{"compound": "rhombohedral Al6As5Bi2Ga", "space_group": "R3m, No. 160", "method": "PBE0+SOC", "remark": "doubtful: the k-points may have missed a band edge, or a crossing of bands", "calculated E_g [eV]": 0.43}